crystal, system, functional, remark, result
a-HfO2 with an OH site density of 6.7 sites/nm², "(cyclopentadienyl)trimethoxohafnium adsorbed on a full inhibitor layer of butanethiol (bound by BuSH + OH* → C4H9S* + H2O; 3.3 per nm²), less one molecule per cell,, 1.19 nm² cell", transition-state theory on r2SCAN+rVV10, not checked against measurements; one patch of a glass that a learned potential made; with estimated vibrations, Arrhenius activation energy of molecular desorption (250 °C) 1.54 eV; log10 of the prefactor of molecular desorption in s⁻¹ (250 °C) 21.8; log10 of the rate constant of molecular desorption in s⁻¹ (150 °C) 3.5; log10 of the rate constant of molecular desorption in s⁻¹ (250 °C) 7.0; log10 of the rate constant of molecular desorption in s⁻¹ (350 °C) 9.4
clean (110) surface of NiAl, "butanethiol adsorbed, 0.92 nm² cell", transition-state theory on rev-vdW-DF2//r2SCAN+rVV10, not checked against measurements, Arrhenius activation energy of molecular desorption (250 °C) 0.73 eV; log10 of the rate constant of molecular desorption in s⁻¹ (150 °C) 8.9; log10 of the rate constant of molecular desorption in s⁻¹ (250 °C) 10.6; log10 of the rate constant of molecular desorption in s⁻¹ (350 °C) 11.7; log10 of the rate constant of molecular desorption in s⁻¹ (450 °C) 12.5